Simulation summary

At the DFT-PBEsol level, Ag₂BeS₄Ti [I4̄2m, no. 121] shows a formation energy from the elements of -0.70 eV per atom.
At the SCAN level, Al₃Ga [C2/m, no. 12] (remark: doubtful: it includes the strain energy of another functional's geometry) shows a formation energy from the elements of 0.00 eV per atom.
According to DFT-PBEsol, MgSeO4 [Pmn21] has a formation energy from the elements of -1.45 eV per atom. In experiments on MgSeO4 (phase not stated), the formation enthalpy is -968.51 kJ/mol (298 K).
At the WC level, Zr8CuRuRh2 [I4/mmm] (remark: doubtful: it includes the strain energy of another functional's geometry) shows a formation energy from the elements of -0.42 eV per atom.
At the DFT-HSE06 level, Hf₄InNb₄Sn [Cmmm, no. 65] shows a formation energy from the elements of -0.18 eV per atom.
At the DFT-r2SCAN level, Br₄Cs₂InK [P2/m, no. 10] shows a formation energy from the elements of -1.77 eV per atom.
According to vdW-DF2, SrPbAlTaO6 [F-43m] has a formation energy from the elements of -3.01 eV per atom.
According to vdW-DF-C09, InGaB2P4 [Amm2] (remark: doubtful: it includes the strain energy of another functional's geometry) has a formation energy from the elements of -0.05 eV per atom.
According to MS2, AgGa₃Sr₂ [P6̄m2, no. 187] (remark: doubtful: it includes the strain energy of another functional's geometry) has a formation energy from the elements of -0.40 eV per atom.
At the r²SCAN+rVV10 level, NiPtW₂ [Pmm2, no. 25] shows a formation energy from the elements of -0.07 eV per atom.
According to r²SCAN+D3(BJ), ZrW2MoSi8 [Pmmm] has a formation energy from the elements of -0.39 eV per atom.
At the DFT-r2SCAN level, Ga₂Ti₅W [I4/mmm, no. 139] shows a formation energy from the elements of -0.31 eV per atom.
At the DFT-PBEsol level, Ga₃Sn [Pm3̄m, no. 221] shows a formation energy from the elements of 0.03 eV per atom.
According to DFT (LDA), Al₄AsSb₃ [P3m1, no. 156] has a formation energy from the elements of -0.24 eV per atom.
According to r²SCAN+rVV10, In₃S₂Te [C2/m, no. 12] has a formation energy from the elements of -0.63 eV per atom.
According to DFT-r2SCAN, O₂P₂Te [I4/mmm, no. 139] has a formation energy from the elements of -0.04 eV per atom.
At the DFT-PBEsol level, S₈Sc₃Y [P1, no. 1] shows a formation energy from the elements of -1.67 eV per atom.
At the r²SCAN+rVV10 level, AsKZn [P4/nmm, no. 129] (remark: doubtful: it includes the strain energy of another functional's geometry) shows a formation energy from the elements of -0.56 eV per atom.
According to PET-OMat-S (machine-learned potential), LaScAl2 [P4/mmm] has a formation energy from the elements of -0.40 eV per atom.
At the DFT-PBEsol level, Au₅Cr [P4/mmm, no. 123] (remark: not the ground state) shows a formation energy from the elements of 0.10 eV per atom.
At the DFT-PBEsol level, lithium platinate [C2/m, no. 12] shows a formation energy from the elements of -1.40 eV per atom.
According to MS-B86bl, As₂CaCu₂ [P3̄m1, no. 164] has a formation energy from the elements of -0.41 eV per atom.
According to MS-B86bl, Cu₂SbTi [P4/mmm, no. 123] has a formation energy from the elements of -0.21 eV per atom.
According to DFT-PBEsol, cadmium sulfide [R3m, no. 160] has a formation energy from the elements of -0.65 eV per atom. Experiment gives CdS (P63mc) a formation enthalpy of -144 kJ/mol (298 K).